We ran PBEsol on the (0001) surface of TiZn6 (R-3m) (20.7 Å film) and found that its WF is 3.97 eV. When the Au5Cu4Ga2(100) surface (C2/m) (12.8 Å thin film) is calculated with PBEsol, the WF is 4.78 eV. We ran r²SCAN on the (001) surface of PdNi4S8 (F-43m) (9.4 Å film) and found that its WF is 5.54 eV. When Li replacing Ge (3-fold site) in a sheet of ordered GeSe0.5Te0.5 (12.5% Li-doped) is calculated with HSE06 (remark: doubtful), the WF is 4.61 eV.